monoclinic Ag5Cu3 (No. 12); SevenNet-l3i5 (machine-learned potential) (remark: without LO-TO splitting); highest Γ-point phonon frequency: 214 cm⁻¹
orthorhombic UB2C; HSE06; electronic DOS in a window of about ±0.2 eV centered on the Fermi energy: 0.662 states/eV per atom
Ruddlesden–Popper Sr3Ti2O7 (No. 139); PBEsol; calculated largest Eg near the Fermi energy: 1.925 eV; calculated HOMO-LUMO energy gap ΔEHL: 1.925 eV [observed: band gap = 3.2 eV (layered perovskite)]
WRu5 (P-62m), (10-10) surface, 4.1 Å film; HSE12s; calculated Eg: 0.00 eV
triclinic In6GaSb7 (No. 1); r2SCAN; unit-cell edge length a: 4.597 Å; unit-cell edge length b: 10.27 Å; unit-cell parameter c: 11.25 Å
orthorhombic Zr2InN (No. 63); PBEsol; Debye temperature from elastic constants: 391.1 K
tetragonal Zr2TiFe2Cu (No. 139); LDA; enthalpy of formation: -0.25 eV atom⁻¹
orthorhombic Cu2SiS3 (No. 36), B_Si defect, 1/6 substitution; HSE06+SOC (remark: doubtful: the k-mesh, or the interpolation on it, may be too coarse); calculated largest Eg near the Fermi energy: 1.990 eV [observed: undoped Cu2SiS3 (phase not stated): band gap = 2.56 eV]